DFT results

[r2SCAN+D3(BJ)] AlS2 [P-1]: shear modulus (Hill average) = 14.70 GPa, Young's modulus (Hill average) = 36.50 GPa, Poisson's ratio (Hill average) = 0.242
[SevenNet-0 (machine-learned potential)] BaO8V3 [C2/m, no. 12]: shear modulus (Hill average) = 23.66 GPa, Young's modulus (Hill average) = 60.03 GPa, Poisson's ratio (Hill average) = 0.268, longitudinal speed of sound in a polycrystal = 4.535 km/s, transverse speed of sound in a polycrystal = 2.551 km/s, elastic Debye temperature = 336.0 K
[PET-OMat-S (machine-learned potential)] CuRhSn3 [I4mm, no. 107]: shear modulus (Hill average) = 10.49 GPa, Young's modulus (Hill average) = 29.85 GPa, elastic constant C11 = 94.30 GPa, elastic constant C12 = 63.88 GPa, elastic constant C13 = 45.83 GPa, elastic constant C33 = 87.32 GPa
[EAM (force field)] Co2Pt2Cu3 [C2/m]: shear modulus (Hill average) = 50.61 GPa, Young's modulus (Hill average) = 138.1 GPa, Poisson's ratio (Hill average) = 0.364, longitudinal speed of sound in a polycrystal = 4.154 km/s, transverse speed of sound in a polycrystal = 1.921 km/s, elastic Debye temperature = 280.7 K
[PET-OMat-S (machine-learned potential)] Nb9S8 [P1, no. 1]: shear modulus (Hill average) = 57.16 GPa, Young's modulus (Hill average) = 145.8 GPa, Poisson's ratio (Hill average) = 0.276, longitudinal speed of sound in a polycrystal = 5.659 km/s, transverse speed of sound in a polycrystal = 3.148 km/s, elastic Debye temperature = 394.6 K
[SevenNet-l3i5 (machine-learned potential)] CoMnP [P-62m, no. 189]: shear modulus (Hill average) = 68.68 GPa, Young's modulus (Hill average) = 174.9 GPa, elastic constant C11 = 241.6 GPa, elastic constant C12 = 121.3 GPa, elastic constant C13 = 90.65 GPa, elastic constant C33 = 135.9 GPa
[MACE-MPA-0 (machine-learned potential)] CoPdSi2 [P4mm, no. 99]: shear modulus (Hill average) = 42.71 GPa, Young's modulus (Hill average) = 117.3 GPa, elastic constant C11 = 175.1 GPa, elastic constant C12 = 163.2 GPa, elastic constant C13 = 112.8 GPa, elastic constant C33 = 262.7 GPa
[PET-OMat-S (machine-learned potential)] Co2In3 [P-3m1]: shear modulus (Hill average) = 46.98 GPa, Young's modulus (Hill average) = 121.3 GPa, elastic constant C11 = 153.0 GPa, elastic constant C12 = 74.51 GPa, elastic constant C13 = 55.68 GPa, elastic constant C33 = 194.3 GPa
[PET-OMat-S (machine-learned potential)] CuTa [Pm-3m, no. 221]: shear modulus (Hill average) = 25.21 GPa, Young's modulus (Hill average) = 72.34 GPa, elastic constant C11 = 188.4 GPa, elastic constant C12 = 183.5 GPa, elastic constant C44 = 72.70 GPa, Poisson's ratio (Hill average) = 0.435
[SevenNet-0 (machine-learned potential)] Ni3Pt4Si4V [Pm, no. 6]: shear modulus (Hill average) = 28.32 GPa, Young's modulus (Hill average) = 80.90 GPa, Poisson's ratio (Hill average) = 0.428, longitudinal speed of sound in a polycrystal = 4.390 km/s, transverse speed of sound in a polycrystal = 1.554 km/s, elastic Debye temperature = 222.4 K
[MACE-MPA-0 (machine-learned potential)] CoMnSi [P-62m, no. 189]: shear modulus (Hill average) = 72.74 GPa, Young's modulus (Hill average) = 189.1 GPa, elastic constant C11 = 243.7 GPa, elastic constant C12 = 81.19 GPa, elastic constant C13 = 145.0 GPa, elastic constant C33 = 186.2 GPa
[SevenNet-0 (machine-learned potential)] Hf2Si [I4/mcm]: shear modulus (Hill average) = 53.13 GPa, Young's modulus (Hill average) = 142.2 GPa, elastic constant C11 = 202.7 GPa, elastic constant C12 = 101.3 GPa, elastic constant C13 = 123.3 GPa, elastic constant C33 = 227.0 GPa